DFT results

HSE06 + spin-orbit coupling gives the AlP₀.₀₆₂₅As₀.₉₃₇₅–GaAs heterointerface, (001) orientation, at the in-plane lattice constant of GaAs a conduction band offset E_c(second layer) − E_c(first layer) of -0.067 eV, a valence band offset E_v(first layer) − E_v(second layer) of -0.615 eV, a calculated E_g(first layer) of 1.987 eV and a calculated E_g(second layer) of 1.304 eV.
r2SCAN meta-GGA predicts that Pb on N-terminated diamond(110) has an interfacial energy γ of 6.02 J/m^2.